Rb2AuBr in Fm-3m
functional: PBEsol
bulk modulus B_0: 16 GPa

Y2ScInN4 in I4/mmm
functional: PBEsol
minimum optical phonon frequency ω_min at the Γ point (imaginary modes negative): 101.2 cm^-1